Comparing methods with experiment: density

BaGe2S5 (Fd-3m). Experiment gives 3.48 g/cm³ (cubic) and 3.55 g/cm³ (cubic, calculated from X-ray cell). Calculations give 3.44 g/cm³ with DFT-r2SCAN and 3.53 g/cm³ with r2SCAN+rVV10.

PbCuVO4(OH) (Pnma). Measurements give 5.9 g/cm³ (mottramite) and 6.19 g/cm³ (mottramite, calculated from X-ray cell). Calculations give 6.22 g/cm³ with DFT-r2SCAN and 6.21 g/cm³ with r2SCAN+U.

Nb2InC MAX phase (P63/mmc). Experiment gives 8.3 g/cm³ and 8.29 g/cm³ (X-ray diffraction). Calculations give 8.56 g/cm³ with DFT (LDA), 8.133 g/cm³ with DFT-PBE, 8.21 g/cm³ with DFT-r2SCAN, 8.28 g/cm³ with r2SCAN+rVV10 and 8.381 g/cm³ with DFT-PBEsol.

Ca2YW2O8(AsO4) (I41/a). Experiment gives 5.95 g/cm³ (paraniite-(Y), single crystal, calculated from X-ray cell). Calculations give 5.94 g/cm³ with DFT-r2SCAN, 6.02 g/cm³ with r2SCAN+rVV10 and 5.92 g/cm³ with DFT-HSE06.

L12 HoAl3. Measurements give 5.324 g/cm³ (cubic, X-ray density). Calculations give 5.35 g/cm³ with DFT-PBE and 5.44 g/cm³ with DFT-r2SCAN.

wurtz-stannite Li2CdSiS4. Measurements give 2.88 g/cm³ (orthorhombic, X-ray density). Calculations give 2.84 g/cm³ with DFT-r2SCAN, 2.83 g/cm³ with DFT-HSE06, 2.91 g/cm³ with HSEsol and 2.88 g/cm³ with r2SCAN+rVV10.

TmBe13 (Fm-3c). Measurements give 3.589 g/cm³ (X-ray density). Calculations give 3.65 g/cm³ with DFT-r2SCAN.

Mg2[B2O4(OH)](OH) (P21/c). Experiment gives 2.69 g/cm³ (szaibelyite, printed as relative density), 2.6 g/cm³ (szaibelyite) and 2.65 g/cm³ (szaibelyite). Calculations give 2.76 g/cm³ with DFT-r2SCAN.

Nd2Hf2O7 (Fd-3m). Measurements give 8.38 g/cm³. Calculations give 8.3 g/cm³ with DFT-HSE06, 8.28 g/cm³ with DFT-r2SCAN and 8.214 g/cm³ with DFT-PBE.

smithsonite (ZnCO3) (R-3c). Experiment gives 4.434 g/cm³ (hexagonal), 4.3 g/cm³ (smithsonite, single crystal, specific gravity), 4.4 g/cm³ (smithsonite) and 4.35 g/cm³ (smithsonite). Calculations give 4.4 g/cm³ with DFT-HSE06, 4.244 g/cm³ with DFT-PBE, 4.41 g/cm³ with PBE0, 4.56 g/cm³ with HSEsol, 4.46 g/cm³ with DFT-r2SCAN, 4.455 g/cm³ with DFT-PBEsol, 4.51 g/cm³ with r2SCAN+rVV10 and 4.38 g/cm³ with rev-vdW-DF2.

K2NaZnB5O10 (C2/c). Experiment gives 2.663 g/cm³ (monoclinic, single crystal, calculated from X-ray cell, X-ray diffraction). Calculations give 2.58 g/cm³ with DFT-r2SCAN.

RuB2 (Pmmn). Measurements give 7.567 g/cm³ (X-ray). Calculations give 7.515 g/cm³ with DFT-PBE, 7.577 g/cm³ with DFT-r2SCAN, 7.61 g/cm³ with r2SCAN+rVV10 and 7.682 g/cm³ with DFT-PBEsol.